Calculated properties

Sc2HfRu3 in P-3m1, Ni substituting for Ru (next to 1 Hf and 7 Sc), 1 in 18 / BEEF-vdW (remark: doubtful: it includes the strain energy of another functional's geometry) / substitution energy E_sub: -0.16 eV
L12 SnNi3 in #221, cobalt at the nickel position (Co_Ni), substituted fraction x = 1/24 / PBEsol / substitution energy E_sub: 0.59 eV
platinum (Pt) in #139, substitutional gold atom (Au_Pt), substituted fraction x = 1/32 / PET-MAD-S 1.6 (machine-learned potential) / substitution energy E_sub: 0.25 eV
Sn5In4 in #139, lead at the tin position (Pb_Sn) (next to 8 In and 4 Sn), substituted fraction x = 1/15 / r²SCAN+rVV10 / substitution energy E_sub: -0.13 eV
SrMnNiAs2 in I-4m2, Co substituting for Mn, 1 in 5 / r²SCAN / substitution energy E_sub: 0.78 eV
Ta4Zr3C7 in #12, hafnium at the zirconium position (Hf_Zr) (site 1 of 2), substituted fraction x = 1/9 / r²SCAN / substitution energy E_sub: -0.11 eV
Cd3Mg3S2Se4 in #156, aluminum at the cadmium position (Al_Cd) (next to 3 S and 1 Se), substituted fraction x = 1/12 / PBEsol (remark: doubtful) / substitution energy E_sub: 0.29 eV
Ga4SnSb2Te in I-42m, P substituting for Te, 1 in 4 / SG4 (remark: doubtful: it includes the strain energy of another functional's geometry) / substitution energy E_sub: 0.21 eV
YLaMg in #107, calcium at the magnesium position (Ca_Mg), substituted fraction x = 1/9 / HSE06 / substitution energy E_sub: 0.65 eV
AgZr2S4 in #227, nitrogen at the sulfur position (N_S), substituted fraction x = 1/32 / r²SCAN / substitution energy E_sub: 0.44 eV
chalcopyrite CdSnP2 in I-42d, Ag substituting for Cd, 1 in 8 / HSE06 / substitution energy E_sub: 1.60 eV
TaWReS6, As substituting for S (next to 1 Re and 2 W) in a sheet, 1 in 30 / MACE-MPA-0 (machine-learned potential) / substitution energy E_sub: 0.80 eV
karelianite (vanadium trioxide), tin at the vanadium position (Sn_V), substituted fraction x = 1/16 / r²SCAN+D3(BJ)-ATM (remark: doubtful: it includes the strain energy of another functional's geometry) / substitution energy E_sub: 3.25 eV
Sn4La10O3 in #139, bismuth at the tin position (Bi_Sn) (9-fold site), substituted fraction x = 1/8 / LDA (remark: doubtful: it includes the strain energy of another functional's geometry) / substitution energy E_sub: -0.44 eV
Sn3Cu10 in #176, gold at the copper position (Au_Cu) (site 1 of 4), substituted fraction x = 1/20 / PBEsol / substitution energy E_sub: -0.14 eV
Ba4Se2IBr in #10, tellurium at the selenium position (Te_Se) (site 2 of 2), substituted fraction x = 1/8 / rev-vdW-DF2 (remark: doubtful: it includes the strain energy of another functional's geometry) / substitution energy E_sub: 0.74 eV
SnScO2 in #166, arsenic at the tin position (As_Sn), substituted fraction x = 1/7 / HSE06 / substitution energy E_sub: 0.76 eV
TaW3Mo4 in Pmmm, Re substituting for Mo (next to 8 W), 1 in 16 / rev-vdW-DF2 (remark: doubtful: it includes the strain energy of another functional's geometry) / substitution energy E_sub: -0.05 eV
1T-tantalum(IV) sulfide, antimony at the tantalum position (Sb_Ta), substituted fraction x = 1/9 / LDA (remark: doubtful: it includes the strain energy of another functional's geometry) / substitution energy E_sub: 3.04 eV
chalcopyrite zinc tin diarsenide in #122, platinum at the zinc position (Pt_Zn), substituted fraction x = 1/8 / SevenNet-l3i5 (machine-learned potential) / substitution energy E_sub: 0.57 eV
La5Sn3O in P63/mcm, C substituting for O, 1 in 4 / MACE-MPA-0 (machine-learned potential) / substitution energy E_sub: 5.33 eV
keithconnite (Pd20Te7), bismuth at the palladium position (Bi_Pd) (site 3 of 4), substituted fraction x = 1/20 / r²SCAN / substitution energy E_sub: 0.85 eV
Co8NbTi3 in #8, silver at the titanium position (Ag_Ti) (next to 12 Co and 4 Ti), substituted fraction x = 1/9 / PBEsol (remark: doubtful: it relaxed to a cell whose proportions differ from the given one's by over 8%) / substitution energy E_sub: 1.57 eV
AuYO in #129, tantalum at the yttrium position (Ta_Y), substituted fraction x = 1/8 / r²SCAN+SOC / substitution energy E_sub: 3.10 eV
C3A (Ca3Al2O6) in #139, selenium at the oxygen position (Se_O) (next to 1 Al), substituted fraction x = 1/30 / LDA (remark: doubtful: it includes the strain energy of another functional's geometry) / substitution energy E_sub: 4.92 eV
InGaAlAs3 in P3m1, Sn substituting for As (next to 1 Al and 3 Ga), 1 in 12 / revTPSS / substitution energy E_sub: 1.50 eV
kesterite Cu2ZnGeS4 in I-4, Cr substituting for Ge, 1 in 4 / PET-OMat-S+D3(BJ) (machine-learned potential) / substitution energy E_sub: -0.10 eV
AlZn2CuTe4 in #121, lead at the aluminum position (Pb_Al), substituted fraction x = 1/5 / SevenNet-l3i5 (machine-learned potential) / substitution energy E_sub: 1.11 eV
Cs2IrClBr5 in I4mm, Sb substituting for Ir, 1 in 4 / SevenNet-0 (machine-learned potential) / substitution energy E_sub: -1.20 eV
ScYCS in #160, nitrogen at the carbon position (N_C), substituted fraction x = 1/13 / r²SCAN / substitution energy E_sub: -2.70 eV
In4SSe2Te3 in #8, bismuth at the tellurium position (Bi_Te) (site 1 of 3), substituted fraction x = 1/9 / rVV10 / substitution energy E_sub: 0.87 eV
In5Al2N3As4 in R3m, Zn substituting for In (site 5 of 5), 1 in 15 / SG4 (remark: doubtful: it includes the strain energy of another functional's geometry) / substitution energy E_sub: -0.44 eV